Calculations on Y₂FeCoGe₄ (space group C2) ((001) in-plane biaxial strain of +0.75%) with r2SCAN yield a volume of 18 Å³/atom.
With PBEsol, we obtain for MgHgZn₂S₃Se (space group Cm) (remark: without LO-TO splitting) a highest zone-center phonon of 344 cm-1.